Computed values

| Crystal | System | Theory | Remark | Result |
|---|---|---|---|---|
| Pb-doped InGaZnO4 (R3m, 25% of In sites substituted, 3.1×10²¹ cm⁻³) | gallium and zinc occupying different crystal layers, neutral dopant superlattice, r2SCAN cell parameters of the undoped host, SOC excluded | DFT (r2SCAN) | not checked against measurements; its carriers are neither clearly free nor bound | VBM energy of the doped crystal relative to the pristine VBM, after alignment at the host cores 0.001 eV; spectral weight retained by the valence band edge 99 %; fraction of the valence band edge state on lead 0.1 % |
| Ce-doped MgZnO2 (Pmc2₁), 6.25% Ce_Zn, 1.3×10²¹ cm⁻³ | ordered alloy, periodic dopants in charge state q = 0, undoped lattice parameters from r2SCAN, w/o SOC | LAK on r2SCAN geometries | not checked against measurements | VBM energy of the doped crystal relative to the pristine VBM, after alignment at the host cores -0.039 eV; spectral weight retained by the valence band edge 89 %; fraction of the valence band edge state on cerium 0.0 %; energy of the minority-spin valence band edge relative to the majority-spin edge 0.000 eV; ΔE_C on doping (host-core aligned) 0.046 eV; retained spectral weight at the conduction band minimum (CBM) 89 % |
| diamond (Fd-3m) with Sb on 0.781% of the C sites (1.4×10²¹ cm⁻³) | periodic array of neutral dopants, at the undoped r2SCAN lattice, no spin-orbit coupling | HSE06 on r2SCAN geometries | not checked against measurements | VBM energy of the doped crystal relative to the pristine VBM, after alignment at the host cores 0.070 eV; spectral weight retained by the valence band edge 93 %; fraction of the valence band edge state on antimony 4.7 %; ΔE_C on doping (host-core aligned) -0.158 eV; retained spectral weight at the conduction band minimum (CBM) 96 %; atom-projected weight of Sb at the conduction band edge E_C 8.3 % |
| Zr-doped anatase TiO2 (I41/amd) with 6.25% of the Ti sites substituted (1.8×10²¹ cm⁻³) | neutral dopants in a periodic supercell, undoped r2SCAN lattice parameters, without SOC | LAK on r2SCAN geometries | not checked against measurements | VBM energy of the doped crystal relative to the pristine VBM, after alignment at the host cores -0.026 eV; spectral weight retained by the valence band edge 98 %; fraction of the valence band edge state on zirconium 0.2 %; ΔE_C on doping (host-core aligned) 0.030 eV; retained spectral weight at the conduction band minimum (CBM) 93 %; atom-projected weight of Zr at the conduction band edge E_C 0.9 % |
| Si-doped AlAs (F-43m, 3.4×10²⁰ cm⁻³, 1.56% of Al sites substituted) | neutral dopants in a periodic supercell, undoped r2SCAN lattice parameters, without SOC | HSE06 on r2SCAN geometries | not checked against measurements | VBM energy of the doped crystal relative to the pristine VBM, after alignment at the host cores -0.013 eV; spectral weight retained by the valence band edge 99 %; fraction of the valence band edge state on silicon 0.2 %; ΔE_C on doping (host-core aligned) -0.046 eV; retained spectral weight at the conduction band minimum (CBM) 99 %; atom-projected weight of Si at the conduction band edge E_C 2.6 % |
| Be-doped SiGe (F-43m, 3.7×10²⁰ cm⁻³, 1.56% of Si sites substituted) | ordered alloy, periodic dopants in charge state q = 0, undoped lattice parameters from r2SCAN, w/o SOC | DFT (r2SCAN) | not checked against measurements | VBM energy of the doped crystal relative to the pristine VBM, after alignment at the host cores 0.113 eV; spectral weight retained by the valence band edge 93 %; fraction of the valence band edge state on beryllium 2.2 %; ΔE_C on doping (host-core aligned) 0.046 eV; retained spectral weight at the conduction band minimum (CBM) 99 %; atom-projected weight of Be at the conduction band edge E_C 0.2 % |
| BAs (F-43m) with 6.25% of the B atoms replaced by C (2.3×10²¹ cm⁻³) | neutral dopants in a periodic supercell, undoped r2SCAN lattice parameters, without SOC | LAK on r2SCAN geometries | not checked against measurements | VBM energy of the doped crystal relative to the pristine VBM, after alignment at the host cores -0.129 eV; spectral weight retained by the valence band edge 98 %; fraction of the valence band edge state on carbon 2.9 %; ΔE_C on doping (host-core aligned) -0.233 eV; retained spectral weight at the conduction band minimum (CBM) 84 %; atom-projected weight of C at the conduction band edge E_C 10 % |
| Nb-doped MgZnO2 (Pmc2₁), 6.25% Nb_Zn, 1.3×10²¹ cm⁻³ | ordered alloy, periodic dopants in charge state q = 0, undoped lattice parameters from r2SCAN, w/o SOC | DFT (r2SCAN) | not checked against measurements | VBM energy of the doped crystal relative to the pristine VBM, after alignment at the host cores -0.052 eV; spectral weight retained by the valence band edge 87 %; fraction of the valence band edge state on niobium 0.1 %; energy of the minority-spin valence band edge relative to the majority-spin edge 0.004 eV; ΔE_C on doping (host-core aligned) -0.024 eV; retained spectral weight at the conduction band minimum (CBM) 96 % |
| S-doped AlSb (F-43m, 5.4×10²⁰ cm⁻³, 3.12% of Sb sites substituted) | ordered neutral dopants, r2SCAN+rVV10 lattice parameters of the pristine host, spin-orbit coupling neglected | HSE06 on r2SCAN geometries | not checked against measurements; its carriers are neither clearly free nor bound | VBM energy of the doped crystal relative to the pristine VBM, after alignment at the host cores -0.053 eV; spectral weight retained by the valence band edge 95 %; fraction of the valence band edge state on sulfur 0.6 % |
| BAs (F-43m) with Mg on 3.12% of the B sites (1.1×10²¹ cm⁻³) | periodic array of neutral dopants, at the undoped r2SCAN lattice, no spin-orbit coupling | DFT (r2SCAN) | not checked against measurements | VBM energy of the doped crystal relative to the pristine VBM, after alignment at the host cores 0.247 eV; spectral weight retained by the valence band edge 81 %; fraction of the valence band edge state on magnesium 1.8 %; ΔE_C on doping (host-core aligned) 0.069 eV; retained spectral weight at the conduction band minimum (CBM) 94 %; atom-projected weight of Mg at the conduction band edge E_C 0.7 % |
| Te-doped AlAs (F-43m, 6.8×10²⁰ cm⁻³, 3.12% of As sites substituted) | neutral dopants in a periodic supercell, undoped r2SCAN lattice parameters, without SOC | TASK on r2SCAN geometries | not checked against measurements | VBM energy of the doped crystal relative to the pristine VBM, after alignment at the host cores -0.051 eV; spectral weight retained by the valence band edge 100 %; fraction of the valence band edge state on tellurium 2.6 %; ΔE_C on doping (host-core aligned) -0.093 eV; retained spectral weight at the conduction band minimum (CBM) 100 %; atom-projected weight of Te at the conduction band edge E_C 2.8 % |
| GaAs (F-43m) with Hg on 1.56% of the Ga sites (3.4×10²⁰ cm⁻³) | periodic array of neutral dopants, at the undoped r2SCAN lattice, no spin-orbit coupling | TASK on r2SCAN geometries | not checked against measurements | VBM energy of the doped crystal relative to the pristine VBM, after alignment at the host cores 0.117 eV; spectral weight retained by the valence band edge 84 %; fraction of the valence band edge state on mercury 4.5 %; ΔE_C on doping (host-core aligned) 0.019 eV; retained spectral weight at the conduction band minimum (CBM) 98 %; atom-projected weight of Hg at the conduction band edge E_C 0.2 % |
| cubic ZnS (F-43m) with In on 3.12% of the Zn sites (8.0×10²⁰ cm⁻³) | periodic array of neutral dopants, at the undoped r2SCAN lattice, no spin-orbit coupling | LAK on r2SCAN geometries | not checked against measurements | VBM energy of the doped crystal relative to the pristine VBM, after alignment at the host cores 0.005 eV; spectral weight retained by the valence band edge 98 %; fraction of the valence band edge state on indium 0.4 %; energy of the minority-spin valence band edge relative to the majority-spin edge 0.015 eV |
| Zn2SnO4 (P4122) with H on 6.25% of the O sites (3.1×10²¹ cm⁻³) | periodic array of neutral dopants, site beside 3 Zn and 1 Sn, at the undoped r2SCAN lattice, site symmetry 1, no spin-orbit coupling | LAK on r2SCAN geometries | not checked against measurements; its carriers are neither clearly free nor bound | VBM energy of the doped crystal relative to the pristine VBM, after alignment at the host cores -0.038 eV; spectral weight retained by the valence band edge 80 %; fraction of the valence band edge state on hydrogen 0.0 %; ΔE_C on doping (host-core aligned) 0.429 eV; retained spectral weight at the conduction band minimum (CBM) 86 %; atom-projected weight of H at the conduction band edge E_C 4.6 % |
| GaP (F-43m) with S on 3.12% of the P sites (7.7×10²⁰ cm⁻³) | periodic array of neutral dopants, at the undoped r2SCAN lattice, no spin-orbit coupling | HSE06 on r2SCAN geometries | not checked against measurements | VBM energy of the doped crystal relative to the pristine VBM, after alignment at the host cores -0.068 eV; spectral weight retained by the valence band edge 98 %; fraction of the valence band edge state on sulfur 1.4 %; ΔE_C on doping (host-core aligned) -0.085 eV; retained spectral weight at the conduction band minimum (CBM) 83 %; atom-projected weight of S at the conduction band edge E_C 4.5 % |
| β-Ga2O3:Se (C2/m) with [Se] = 1.6×10²¹ cm⁻³ (4.17% of the Ga sites) | ordered array of neutral impurities, 4 nearest-neighbor O, pure host's r2SCAN lattice, local symmetry C_s, spin-orbit coupling neglected | DFT (r2SCAN) | not checked against measurements; another form is close in energy, and other methods may prefer it | VBM energy of the doped crystal relative to the pristine VBM, after alignment at the host cores 0.005 eV; spectral weight retained by the valence band edge 90 %; fraction of the valence band edge state on selenium 0.2 %; energy of the minority-spin valence band edge relative to the majority-spin edge 0.017 eV; ΔE_C on doping (host-core aligned) 0.283 eV; retained spectral weight at the conduction band minimum (CBM) 79 % |